Calculated properties

As measured, Mg3Bi2 (P-3m1) has a formation enthalpy of -30.3 kcal/mol (298 K). With PET-OMAD-S (machine-learned potential), we obtain for trigonal Mg3Bi2 a formation energy of -0.24 eV/atom.